Computed values

Be1 Na1 P1 (space group P6$_{3}$/mmc) was studied in DFT (LDA), where its V/N equals 16 A^3/atom.